DFT results

NiAgSb4 (P2_1/c, No. 14)
functional: DFT (r2SCAN)
reflectance at 450 nm: 65 %
reflectance at 550 nm: 68 %
reflectance at 633 nm: 67 %
reflectance at 650 nm: 67 %

CaNi2Al (Pmmn, No. 59)
functional: DFT (r2SCAN)
reflectance at 450 nm: 53 %
reflectance at 550 nm: 53 %
reflectance at 633 nm: 59 %
reflectance at 650 nm: 60 %